At the ωB97M-V/SMD//B3LYP-D4 with no outer waters level, the aqueous species Pb(C₂H₄O₇P₂)(H₂O)²⁻ (distorted pyramidal, with the ion at the apex, singlet, ligand bound by 3 phosphoryl O, protonated at alcohol O; ligand, in any protonation state: 1-hydroxyethane-1,1-diphosphonate) shows a lowest Wiberg bond order from Pb to the ligand's phosphoryl O of 0.25, a highest Wiberg bond order from Pb to the ligand's phosphoryl O of 0.41 and a Pb–O(H2O) WBI of 0.21.